## SNF (P-421c), at 3 GPa
r²SCANh results
photon energy at which the absorption coefficient reaches 10 μm⁻¹: 5.304 eV
reflectance at 589 nm: 10.46 %
refractive index n (λ = 589 nm): 1.956
extinction coefficient at 589 nm: 0.000
refractive index n (λ = 193 nm): 2.148
extinction coefficient at 193 nm: 0.939

## Li8SnGeO8 (Amm2), +4.5% shear strain between [010] and [001]
hybrid DFT (HSE06) results
photon energy at which the absorption coefficient reaches 10 μm⁻¹: 5.508 eV
reflectance at 589 nm: 6.646 %
refractive index n (λ = 589 nm): 1.695
extinction coefficient at 589 nm: 0.000
refractive index n (λ = 193 nm): 1.917
extinction coefficient at 193 nm: 0.381

## MgCd2SnO4 (Imm2)
mBEEF results
photon energy at which the absorption coefficient reaches 10 μm⁻¹: 1.728 eV
reflectance at 589 nm: 27.95 %
refractive index n (λ = 589 nm): 2.116
extinction coefficient at 589 nm: 1.427
refractive index n (λ = 193 nm): 1.583
extinction coefficient at 193 nm: 1.059

## molybdenum trioxide (MoO3) (P-421m)
M06-SX results
photon energy at which the absorption coefficient reaches 10 μm⁻¹: 4.070 eV
reflectance at 589 nm: 17.80 %
refractive index n (λ = 589 nm): 2.459
extinction coefficient at 589 nm: 0.000
refractive index n (λ = 193 nm): 1.798
extinction coefficient at 193 nm: 2.461
experiment: MoO3 (Pnma): refractive index = 2.3

## rhombohedral sulfur, -2.25% biaxial strain in (11-20), no Poisson relaxation
HSE06+D3 results
photon energy at which the absorption coefficient reaches 10 μm⁻¹: 4.292 eV
reflectance at 589 nm: 14.66 %
refractive index n (λ = 589 nm): 2.241
extinction coefficient at 589 nm: 0.000
refractive index n (λ = 193 nm): 2.043
extinction coefficient at 193 nm: 0.929
experiment: unstrained S (orthorhombic, Fddd): refractive index = 2.04 (at 589 nm, anisotropic crystal)

## CsKCa2Bi2 (P4mm)
DFT (r2SCAN) results
photon energy at which the absorption coefficient reaches 10 μm⁻¹: 2.218 eV
reflectance at 589 nm: 29.85 %
refractive index n (λ = 589 nm): 3.377
extinction coefficient at 589 nm: 0.312
refractive index n (λ = 193 nm): 0.897
extinction coefficient at 193 nm: 1.189

## Cu2InGaS4 (I-42m)
PBE0 results
photon energy at which the absorption coefficient reaches 10 μm⁻¹: 3.240 eV
reflectance at 589 nm: 22.13 %
refractive index n (λ = 589 nm): 2.774
extinction coefficient at 589 nm: 0.081
refractive index n (λ = 193 nm): 2.989
extinction coefficient at 193 nm: 1.390

## AlBiO3 (C2/m), +2% biaxial strain in (001), no Poisson relaxation
DFT (PBEsol) results
photon energy at which the absorption coefficient reaches 10 μm⁻¹: 3.277 eV
reflectance at 589 nm: 19.37 %
refractive index n (λ = 589 nm): 2.572
extinction coefficient at 589 nm: 0.000
refractive index n (λ = 193 nm): 1.888
extinction coefficient at 193 nm: 1.533

## Hg3ZnS2Se2 (Cmm2)
B1WC results
photon energy at which the absorption coefficient reaches 10 μm⁻¹: 2.196 eV
reflectance at 589 nm: 25.51 %
refractive index n (λ = 589 nm): 2.976
extinction coefficient at 589 nm: 0.416
refractive index n (λ = 193 nm): 2.130
extinction coefficient at 193 nm: 1.582

## tristrontium tungstate (Sr3WO6) (C2/m)
DFT (PBEsol) results
photon energy at which the absorption coefficient reaches 10 μm⁻¹: 3.562 eV
reflectance at 589 nm: 15.86 %
refractive index n (λ = 589 nm): 2.323
extinction coefficient at 589 nm: 0.000
refractive index n (λ = 193 nm): 2.065
extinction coefficient at 193 nm: 0.390

## Ba2MgMoO6 (Fm-3m)
DFT (PBEsol) results
photon energy at which the absorption coefficient reaches 10 μm⁻¹: 2.797 eV
reflectance at 589 nm: 19.88 %
refractive index n (λ = 589 nm): 2.609
extinction coefficient at 589 nm: 0.001
refractive index n (λ = 193 nm): 2.510
extinction coefficient at 193 nm: 0.202

## InTaP2O8 (C2/m)
hybrid DFT (HSE06) results
photon energy at which the absorption coefficient reaches 10 μm⁻¹: 5.525 eV
reflectance at 589 nm: 7.410 %
refractive index n (λ = 589 nm): 1.748
extinction coefficient at 589 nm: 0.000
refractive index n (λ = 193 nm): 2.087
extinction coefficient at 193 nm: 1.365

## Pb3ZnS4 (P-43m)
HSEsol results
photon energy at which the absorption coefficient reaches 10 μm⁻¹: 2.270 eV
reflectance at 589 nm: 28.31 %
refractive index n (λ = 589 nm): 3.270
extinction coefficient at 589 nm: 0.109
refractive index n (λ = 193 nm): 1.318
extinction coefficient at 193 nm: 1.820

## lanthanum indate (LaInO3) (Pm-3m)
HLE17 results
remark: doubtful
photon energy at which the absorption coefficient reaches 10 μm⁻¹: 1.493 eV
reflectance at 589 nm: 20.65 %
refractive index n (λ = 589 nm): 2.202
extinction coefficient at 589 nm: 0.921
refractive index n (λ = 193 nm): 2.125
extinction coefficient at 193 nm: 1.464

## AgAlGeS4 (I-4), under uniaxial strain of -1% in the [001] direction
SCAN0 results
photon energy at which the absorption coefficient reaches 10 μm⁻¹: 4.440 eV
reflectance at 589 nm: 16.64 %
refractive index n (λ = 589 nm): 2.378
extinction coefficient at 589 nm: 0.000
refractive index n (λ = 193 nm): 3.013
extinction coefficient at 193 nm: 1.278

## Ba2ScBiSn2O9 (Cmmm)
DFT (PBEsol) results
photon energy at which the absorption coefficient reaches 10 μm⁻¹: 2.995 eV
reflectance at 589 nm: 20.47 %
refractive index n (λ = 589 nm): 2.652
extinction coefficient at 589 nm: 0.000
refractive index n (λ = 193 nm): 2.127
extinction coefficient at 193 nm: 1.304

## Be8CoIrAl2 (P-4m2), at 3 GPa
hybrid DFT (HSE06) results
photon energy at which the absorption coefficient reaches 10 μm⁻¹: 1.454 eV
reflectance at 589 nm: 43.70 %
refractive index n (λ = 589 nm): 4.564
extinction coefficient at 589 nm: 1.210
refractive index n (λ = 193 nm): 2.398
extinction coefficient at 193 nm: 2.506

## Na2AlH5 (P4/mmm), (110)-plane biaxial strain: +1.2%
EV93 results
photon energy at which the absorption coefficient reaches 10 μm⁻¹: 5.380 eV
reflectance at 589 nm: 6.943 %
refractive index n (λ = 589 nm): 1.716
extinction coefficient at 589 nm: 0.000
refractive index n (λ = 193 nm): 2.492
extinction coefficient at 193 nm: 0.706

## Mg2SnSiN4 (I-42m), under uniaxial strain of +0.5% in the [001] direction
hybrid DFT (HSE06) results
photon energy at which the absorption coefficient reaches 10 μm⁻¹: 4.727 eV
reflectance at 589 nm: 13.38 %
refractive index n (λ = 589 nm): 2.154
extinction coefficient at 589 nm: 0.000
refractive index n (λ = 193 nm): 2.454
extinction coefficient at 193 nm: 1.059

## Yb4Sb2O (I4/mmm)
DFT (PBEsol) results
photon energy at which the absorption coefficient reaches 10 μm⁻¹: 1.550 eV
reflectance at 589 nm: 34.96 %
refractive index n (λ = 589 nm): 3.588
extinction coefficient at 589 nm: 1.009
refractive index n (λ = 193 nm): 1.329
extinction coefficient at 193 nm: 1.815

## pyrochlore bismuth stannate, under uniaxial strain of +2% in the [110] direction
DFT (PBEsol) results
photon energy at which the absorption coefficient reaches 10 μm⁻¹: 3.426 eV
reflectance at 589 nm: 20.66 %
refractive index n (λ = 589 nm): 2.667
extinction coefficient at 589 nm: 0.000
refractive index n (λ = 193 nm): 1.619
extinction coefficient at 193 nm: 1.844

## TlRbSn2O3 (R-3m)
DD-PBE0 results
photon energy at which the absorption coefficient reaches 10 μm⁻¹: 2.409 eV
reflectance at 589 nm: 22.82 %
refractive index n (λ = 589 nm): 2.829
extinction coefficient at 589 nm: 0.037
refractive index n (λ = 193 nm): 1.800
extinction coefficient at 193 nm: 1.110

## CH6N3O4Re (P-1), under an applied pressure of 6 GPa
DD-RSH-CAM+SOC results
photon energy at which the absorption coefficient reaches 10 μm⁻¹: 6.379 eV
reflectance at 589 nm: 8.779 %
refractive index n (λ = 589 nm): 1.842
extinction coefficient at 589 nm: 0.000
refractive index n (λ = 193 nm): 2.301
extinction coefficient at 193 nm: 0.160

## Mg2PN3 (Cmc21)
LAK results
photon energy at which the absorption coefficient reaches 10 μm⁻¹: 5.997 eV
reflectance at 589 nm: 10.79 %
refractive index n (λ = 589 nm): 1.978
extinction coefficient at 589 nm: 0.000
refractive index n (λ = 193 nm): 2.626
extinction coefficient at 193 nm: 0.391